DFT results

We ran r2SCAN on AuHfPtRh in I-4m2 and found that its nearest-neighbour Hf–Pt distance is 2.82 Å, its nearest-neighbour Hf–Rh distance is 2.82 Å and its nearest-neighbour Rh–Au distance is 2.82 Å.

We ran r2SCAN on Mn2ZrS4 in P4122 and found that its nearest-neighbour Mn–S distance is 2.38 Å and its nearest-neighbour Zr–S distance is 2.51 Å.

We ran r2SCAN on Sr3Au2Sn in P4/mmm and found that its nearest-neighbour Sr–Au distance is 3.31 Å and its nearest-neighbour Sr–Sn distance is 3.47 Å.

We ran r2SCAN on CuGa2MgSc4 in R-3m and found that its nearest-neighbour Sc–Cu distance is 2.70 Å, its nearest-neighbour Sc–Ga distance is 2.81 Å and its nearest-neighbour Sc–Mg distance is 2.99 Å.